First-principles data

| Crystal | Space group | Case | Method | Remark | Result |
|---|---|---|---|---|---|
| amorphous indium zinc oxide with an atomic In:Zn ratio of 5:1 | - | O atom (bonded to 4 In at 2.12 to 2.40 Å), pristine structure from quench run 7 | HSE06 on r2SCAN geometries | such values missed their lab check; a learned potential made the glass | quadrupole coupling C_Q of ¹⁷O 2.82 MHz |
| wurtzite AlN | P63mc | O on N's site next to Ti on Al's site, charge 0, spin 1, about Cs symmetry, nucleus: Al with 4 N at 1.84 to 1.91 Å, 3.15 Å from the atom with the most spin, mean of 2 alike | DD-PBE0 on HSE06 geometries | the isotropic part lacks core polarization | isotropic ²⁷Al hyperfine coupling a 6.72 MHz; axial ²⁷Al hyperfine coupling b (A∥ = a + 2b) 0.67 MHz |
| CH₃CH(CH₃)OH* → CH₃CH(CH₂)OH* + H* step on iridium(111) carrying 2.5 preadsorbed N,N'-dimethylacetamidinate (Me-amd) ligands per nm² | - | 1.61 nm² cell, Me-amd: N,N'-dimethylacetamidinate | r2SCAN+rVV10//rev-vdW-DF2 | the same calculation in rev-vdW-DF2 missed its lab check on clean surfaces' barriers; any barrier to entering the layer is left out | energy of the transition state relative to the gas-phase reactant 0.09 eV |
| tetragonal Hf₀.₅Zr₀.₅O₂:Al,Mo (P42/nmc, 12.5% Al and 6.25% Mo relative to all cations) | - | cell and ions relaxed to zero stress, single Hf₁₃Zr₁₃Al₄Mo₂O₆₄ SQS cell | DFT (LDA) | the same calculation in r2SCAN+rVV10 missed its lab check; the tetragonal cell is distorted, and is tetragonal only on average | energy relative to the polar Pca21 phase -49.6 meV per formula unit |
| beta-Ga2O3 | C2/m | As on Ga's site, on the Ga site with 6 O neighbours at a mean 2.00 Å, net spin 1 μB at charge +1 and 0 μB at charge 0, in a metastable form at charge +1 | DFT-HSE06 | one charge is never the lowest (negative U); such barriers missed their lab check, and real ones can be far lower | Marcus capture barrier (electron capture at charge +1) 0.02 eV |
| bixbyite indium(III) oxide | - | substitutional Fe on the In site, site In (S₆), q = +1, 4 unpaired electrons, free-carrier scattering off, N_def = 1×10²⁰/cm³ | PBEsol (partly with r2SCAN force constants) + T-matrix and Boltzmann transport | the same calculation in r2SCAN missed its lab check on dopants that give free carriers; the defect's scattering is probably a little low; leaves out scattering by the defect's spin or reorientation; the change in the bonds probably reaches beyond the atoms calculated | mean phonon-defect scattering rate from the force-constant change alone (0.5 THz) 0.041 ns⁻¹; mean phonon-defect scattering rate from the force-constant change alone (1 THz) 0.59 ns⁻¹; mean phonon-defect scattering rate from the force-constant change alone (1.5 THz) 2.8 ns⁻¹; mean phonon-defect scattering rate from the force-constant change alone (2 THz) 11 ns⁻¹; mean phonon-defect scattering rate from the force-constant change alone (3 THz) 64 ns⁻¹; mean phonon-defect scattering rate from the force-constant change alone (4 THz) 65 ns⁻¹ |
| S-doped 3C-SiC (F-43m, 7.6×10²⁰ cm⁻³, 1.56% of Si sites substituted) | - | neutral dopant in a -43m configuration, repeated periodically, cell clamped at the dopant-free r2SCAN lattice, SO coupling ignored | LAK on r2SCAN geometries | not checked against measurements; another form is close in energy, and other methods may prefer it | band velocity relative to the undoped band's (corrected for the array's band folding, at the Fermi surface) 0.93; spectral weight kept by the unfolded band (at the Fermi surface) 81 %; share of the band on S (at the Fermi surface) 12 %; share of the band on the replaced atom before doping (at the Fermi surface) 1.2 % |
| rearranged form of amorphous Al2O3 with F | - | one impact of a neutral 15 eV Ar atom, incident along the normal, on a line that passes 1.32 Å from F 0.7 Å above the top and 1.45 Å from Al 0.5 Å below the top, slab at 0 K, at the moment of the greatest force on the projectile | RPBE on r2SCAN geometries | not checked against measurements; one trajectory, not a mean; a learned potential made the glass | potential energy (relative to the slab at rest and the projectile far away) 5.97 eV |
| elementary step N₂H₄* → 2 NH₂* over Rh(211) in the presence of 1.7 coadsorbed acac ligands per nm² | - | 1.78 nm² cell, acac: acetylacetonate | RPBE//rev-vdW-DF2 | not checked against measurements | reaction energy (each species adsorbed separately) -2.07 eV |
| reactant complex of the gas-phase addition W((CH3)3CN)2(N(CH3)2)2 + SiH2Cl2 → W(SiH2ClNC(CH3)3)((CH3)3CN)(N(CH3)2)2Cl | - | multiplicity = 1 | ωB97M-V//ωB97X-D3(BJ) | not checked against measurements | enthalpy at 298 K relative to the separated reactants -24.4 kJ/mol |
| 2D SnGeTe₂ (SnS prototype), top Ge+Te, bottom Sn+Te | - | relaxed from a polar initial structure | DFT-PBEsol | not checked against measurements | lattice constant along the armchair axis 4.428 Å; lattice constant along the zigzag axis 4.324 Å; thickness between its outer atomic planes 3.05 Å; polar displacement of the metals along the armchair axis 0.210 Å; in-plane 2D polarization 233 pC/m; electrostatic potential step (vacuum above minus below) -0.300 V |
| clean silicon (111) surface with its 2×2 adatom–rest-atom reconstruction | - | surface Si atom (bonded to 3 Si, and to O of the adsorbate; 0.2 Å above the adsorbate-free surface's top heavy atom) beside reacted acetic acid (inserted into a surface Si-Si bond), at a coverage of 0.65/nm² | r2SCAN on r2SCAN+rVV10 geometries | the real surface's full reconstruction is left out; other products may be lower | Bader charge of Si (ground state) 0.95 e; Bader charge of Si (with the core hole, counting its charge) 0.39 e |
| the reaction Al(C2H5)(dmap)* → Al(C2H5)* + dmap* on Al/Cu-terminated θ-CuAl2(101) | - | dmap: 1-dimethylamino-2-propoxide | RPBE//rev-vdW-DF2 | this method puts whole depositions too far uphill | reaction energy (each species adsorbed separately) 0.47 eV |
| InGaZnO₄ with an amorphous structure | - | O atom (bonded to 1 In, 1 Ga and 2 Zn; 2.65 Å from the defect) at an O vacancy with one H 4.2 Å away (charge -1; as H on metal; the missing O was bonded to 2 In, 1 Ga and 1 Zn; the metals nearest to the vacant site are In at 1.6 Å, In at 2.0 Å, Zn at 2.2 Å, Ga at 3.3 Å and Ga at 3.4 Å) | DFT-r2SCAN | such values missed their lab check; a learned potential made the glass; metals trap two of the electrons, and in HSE06 such forms are almost never as stable as charge +1; the sign means little, as η is near 1 | quadrupole coupling C_Q of ¹⁷O 3.70 MHz; field-gradient asymmetry η 0.93 |
| BeSe | F-43m | in tension along [110], other stresses relaxed | DFT-r2SCAN | - | true tensile stress (at 1% tensile strain) 1.38 GPa; true tensile stress (at 2.5% tensile strain) 3.31 GPa; true tensile stress (at 5% tensile strain) 6.13 GPa; true tensile stress (at 7.5% tensile strain) 8.54 GPa; true tensile stress (at 10% tensile strain) 10.5 GPa; true tensile stress (at 12.5% tensile strain) 12.2 GPa |
| low quartz (silicon dioxide) | - | substitutional F on the O site next to substitutional Hf on the Si site, overall spin moment 0 μB when the defect charge is +1, 1 μB when it is 0, metastable arrangement when it is +1 | DFT-HSE06 | it has rearranged away from the named sites; one charge is never the lowest (negative U); the carrier changes its orbital on the way; one vibration describes it poorly; such barriers missed their lab check, and real ones can be far lower | classical capture barrier from the configuration-coordinate curves (hole capture at charge 0) 0.57 eV |
| AlN₂Ti | I4₁/amd | C in an interstitial position, lowest-energy site, C referenced to CH₄ with H₂ as by-product | PBEsol on rescaled r2SCAN geometries | not checked against measurements | solution energy (without zero-point energy) 6.17 eV; solution energy (with zero-point energy from r2SCAN) 5.67 eV |
| amorphous In-Zn oxide (In:Zn = 1:1) | - | Zn atom (bonded to 4 O; 3.59 Å from the defect) at an O vacancy (charge +2; the missing O was bonded to 1 In and 2 Zn; nearest metals Zn at 2.0 Å, Zn at 2.1 Å, In at 2.2 Å, Zn at 3.4 Å and Zn at 3.6 Å) | DFT-r2SCAN | such values missed their lab check; a learned potential made the glass | quadrupole coupling C_Q of ⁶⁷Zn -18.7 MHz; field-gradient asymmetry η 0.82 |
| Al2O3 on Si(001) | - | Si atom (bonded to 1 P at 2.29 Å and 3 Si at 2.36 to 2.44 Å; bonded to the added P; 1.7 Å into the Si from the interface) at a Si dangling bond (backed by three Si) with P in place of the Si (charge 0; 0.7 Å into the Si from the interface) in a stack | HSE06 ΔSCF | atoms' shifts narrowly missed their lab check; one small model of the interface; the frozen core made Si's shifts 12% too large in test molecules | core-level Si 2p binding-energy shift (relative to the same atom without the defect) 0.54 eV |
| Aurivillius-phase SBT | Cmc2₁ | N in an interstitial position, atoms exchanged with reservoirs of the pure elements | DFT-HSE06 | a lower state may be missing; an unsure finite-size correction; not checked against measurements | formation energy with Fermi level at valence band top (charge +5) -6.36 eV |
| amorphous indium zinc oxide with an atomic In:Zn ratio of 2:1 | - | O atom (neighbours Zn at 1.92 Å (which has 4 O), Zn at 2.02 Å (4 O), Zn at 2.05 Å (3 O), In at 2.23 Å (5 O); 2.67 Å from the defect) at interstitial H (charge -1; as H on metal; nearest metals Zn at 1.7 Å, In at 2.1 Å, In at 3.0 Å, Zn at 3.3 Å and In at 3.9 Å) | DFT-r2SCAN | such values missed their lab check; a learned potential made the glass; usually not the lowest form at this charge | quadrupole coupling C_Q of ¹⁷O -1.37 MHz; field-gradient asymmetry η 0.41 |
| amorphous In-Ga-Zn oxide (In:Ga:Zn = 3:1:1) | - | O atom (bonded to 1 In and 2 Ga; 3.96 Å from the defect) at an O vacancy (charge 0; the missing O was bonded to 2 In and 1 Ga; nearest metals In at 1.6 Å, Ga at 1.7 Å, In at 2.2 Å, In at 3.1 Å and Zn at 3.5 Å) | LAK on r2SCAN geometries | such values missed their lab check; a learned potential made the glass | quadrupole coupling C_Q of ¹⁷O 3.25 MHz |
| RuO2 | P42/mnm | interstitial F, most stable site, F taken from HF with release of H2 | RPBE on rescaled r2SCAN geometries | not checked against measurements; run without spin, though r2SCAN would give the crystal moments | solution energy (without zero-point energy) 4.94 eV; solution energy (with zero-point energy from r2SCAN) 4.90 eV |
| bare tetragonal SrTiO3(001), SrO-ended | - | ordered monolayer of the thiol C10H5F17S (R-SH → RS* + H*, R = 1H,1H,2H,2H-perfluorodecyl, H* on a surface anion) | rev-vdW-DF2 | not checked against measurements; a small difference, which magnifies errors | reaction energy per added molecule (on going from 1.65 to 2.20 per nm², negative if favourable) -1.9 eV; reaction energy per added molecule (on going from 2.20 to 3.30 per nm², negative if favourable) -1.3 eV |